DFT results

1. m-HfO2, interstitial Rh (Rh_i), charge +2, spin 1/2, about Ci symmetry, nucleus: Rh with 4 O at 2.00 to 2.01 Å and 2 Hf at 2.57 Å, part of the defect and with the most spin: r2SCAN on HSE06 geometries integrated spin magnetization in the atom's Voronoi volume 0.788 electrons
2. wurtzite AlN (P63mc, hexagonal), vanadium-on-Al substitution, charge -1, spin 3/2, about C1 symmetry, nucleus: V with 4 N at 2.06 to 2.11 Å, part of the defect and with the most spin: PBEsol on HSE06 geometries integrated spin magnetization in the atom's Voronoi volume 2.400 electrons
3. α-quartz GeO2, F–H defect pair (F_O–H_i), charge +1, spin 1/2, about C1 symmetry, nucleus: F with 1 Ge at 1.72 Å, part of the defect, 3.08 Å from the atom with the most spin: HSE06 hybrid DFT (remark: this charge is never the stable one) integrated spin magnetization in the atom's Voronoi volume 0.000 electrons
4. zinc-blende GaAs (F-43m), C on As's site next to a vacancy of As, charge -1, spin 1/2, about C1 symmetry, nucleus: Ga with 4 As at 2.45 to 2.46 Å, 4.14 Å from the atom with the most spin: r2SCAN on HSE06 geometries (remark: this charge is never the stable one) integrated spin magnetization in the atom's Voronoi volume 0.027 electrons
5. ordered Hf0.5Zr0.5O2 (Pc, monoclinic), C–W defect pair (C_O–W_Hf), polar orthorhombic phase, Hf and Zr in alternate (001) planes, charge -1, spin 1/2, on the O site with 1 Hf and 2 Zr at a mean 2.11 Å, about C1 symmetry, nucleus: Zr with 7 O at 2.04 to 2.24 Å, 3.41 Å from the atom with the most spin: HSE06 hybrid DFT integrated spin magnetization in the atom's Voronoi volume 0.006 electrons, local s-channel spin population (PAW-sphere projection) 0.003 electrons, d-projected spin magnetization within the atom's PAW sphere 0.004 electrons
6. zinc-blende InP (F-43m, cubic), O–vacancy defect pair (O_P–V_In), charge -1, spin 1/2, about Cs symmetry, nucleus: In with 4 P at 2.54 to 2.58 Å, 2.55 Å from the atom with the most spin, mean of 2 alike: DD-PBE0 on HSE06 geometries integrated spin magnetization in the atom's Voronoi volume 0.006 electrons
7. diamond cubic Si (Fd-3m), Bi on Si's site, charge 0, spin 1/2, about Td symmetry, nucleus: Si with 4 Si at 2.36 Å, 5.91 Å from the atom with the most spin, mean of 24 alike: r2SCAN on HSE06 geometries (remark: the cell is far too small for this state) integrated spin magnetization in the atom's Voronoi volume 0.003 electrons
8. 4H-SiC, P-on-C substitution complexed with a vanadium-on-Si substitution, 4H polytype, charge 0, spin 1, on the quasi-cubic site of C and the quasi-cubic site of Si, about C3v symmetry, nucleus: Si with 3 C at 1.86 to 1.88 Å and 1 P at 2.15 Å, 3.72 Å from the atom with the most spin, mean of 3 alike: HSE06 hybrid DFT integrated spin magnetization in the atom's Voronoi volume 0.011 electrons, local s-channel spin population (PAW-sphere projection) 0.002 electrons, p contribution to the site's PAW-sphere spin magnetisation 0.005 electrons
9. monoclinic ZrO2, Cl–Y defect pair (Cl_O–Y_Zr), charge +1, spin 1/2, on the O site with 3 Zr at a mean 2.09 Å, about C1 symmetry, nucleus: Cl with 2 O at 2.37 to 2.70 Å, 3 Zr at 2.47 to 3.03 Å and 1 Y at 2.74 Å, part of the defect, 2.37 Å from the atom with the most spin: PBEsol on HSE06 geometries (remark: this charge is never the stable one) integrated spin magnetization in the atom's Voronoi volume 0.166 electrons
10. beta-Ga2O3 (C2/m, monoclinic), K-on-Ga substitution (K_Ga), charge +1, spin 3/2, on the Ga site with 4 O at a mean 1.84 Å, about C1 symmetry, nucleus: K with 6 O at 2.22 to 3.22 Å, part of the defect, 2.22 Å from the atom with the most spin: PBEsol on HSE06 geometries (remark: a lower, rearranged state exists) integrated spin magnetization in the atom's Voronoi volume 0.052 electrons
11. zircon-type HfSiO4, P–P defect pair (P_Si–P_Si), charge -1, spin 1/2, about C1 symmetry, nucleus: Hf with 8 O at 2.11 to 2.34 Å, 3.78 Å from the atom with the most spin: HSE06 hybrid DFT (remark: this charge is never the stable one) integrated spin magnetization in the atom's Voronoi volume 0.018 electrons, p contribution to the site's PAW-sphere spin magnetisation 0.001 electrons, d-projected spin magnetization within the atom's PAW sphere 0.017 electrons
12. tetragonal rutile SnO2, Mo-on-Sn substitution (Mo_Sn), charge 0, spin 1, about C2h symmetry, nucleus: Sn with 6 O at 2.06 to 2.09 Å, 3.72 Å from the atom with the most spin, mean of 4 alike: PBEsol on HSE06 geometries (remark: not a gapped ground state in this method) integrated spin magnetization in the atom's Voronoi volume 0.008 electrons
13. cubic Y2O3 (Ia-3, cubic), Hf–N defect pair (Hf_Y–N_O), charge -1, spin 1/2, on the Y site with 6 O at a mean 2.28 Å, about C1 symmetry, nucleus: Hf with 1 N at 2.03 Å and 5 O at 2.09 to 2.35 Å, part of the defect, 3.58 Å from the atom with the most spin: PBEsol on HSE06 geometries integrated spin magnetization in the atom's Voronoi volume 0.006 electrons
14. boron nitride (F-43m), copper-on-boron substitution, charge +1, spin 3/2, about Td symmetry, nucleus: Cu with 4 N at 1.80 Å, part of the defect and with the most spin: PBEsol on HSE06 geometries integrated spin magnetization in the atom's Voronoi volume 0.780 electrons
15. diamond (C), Be–S defect pair (Be_C–S_C), charge -1, spin 1/2, about Cs symmetry, nucleus: C with 3 C at 1.50 to 1.54 Å and 1 S at 1.78 Å, 1.78 Å from the atom with the most spin: r2SCAN on HSE06 geometries integrated spin magnetization in the atom's Voronoi volume 0.088 electrons
16. hexagonal La2O3 (P-3m1, trigonal), vacancy–H defect pair (V_O–H_i), charge -3, spin 1, on the O site with 4 La at a mean 2.39 Å, about C3v symmetry, nucleus: La with 7 O at 2.34 to 2.76 Å, 4.02 Å from the atom with the most spin, mean of 6 alike: PBEsol on HSE06 geometries (remark: not fully relaxed) integrated spin magnetization in the atom's Voronoi volume 0.006 electrons
17. wurtzite GaN (P63mc, hexagonal), Mn–Sc defect pair (Mn_Ga–Sc_Ga), charge 0, spin 2, about Cs symmetry, nucleus: Mn with 4 N at 1.92 to 2.04 Å, part of the defect and with the most spin: r2SCAN on HSE06 geometries integrated spin magnetization in the atom's Voronoi volume 3.688 electrons
18. alpha-Al2O3 (R-3c), Ca on Al's site next to F on O's site, charge +1, spin 1/2, about C1 symmetry, nucleus: Ca with 5 O at 2.07 to 2.30 Å and 1 F at 2.10 Å, part of the defect, 4.06 Å from the atom with the most spin: r2SCAN on HSE06 geometries integrated spin magnetization in the atom's Voronoi volume 0.013 electrons
19. bixbyite In2O3 (Ia-3), Mg on In's site next to Ti on In's site, charge +1, spin 1/2, on the In site with 6 O at a mean 2.18 Å and the In site with 6 O at a mean 2.19 Å, about C1 symmetry, nucleus: Ti with 6 O at 1.93 to 2.06 Å, part of the defect, 1.93 Å from the atom with the most spin: PBEsol on HSE06 geometries (remark: a lower, rearranged state exists) integrated spin magnetization in the atom's Voronoi volume -0.038 electrons
20. alpha-Ge, substitutional Hg impurity (Hg_Ge), at the measured lattice, charge -1, spin 1/2, about Cs symmetry, nucleus: Ge with 4 Ge at 2.45 Å, 3.94 Å from the atom with the most spin, mean of 2 alike: PBEsol on HSE06 geometries (remark: probably depends on the cell's size; sensitive to the k-mesh) integrated spin magnetization in the atom's Voronoi volume 0.027 electrons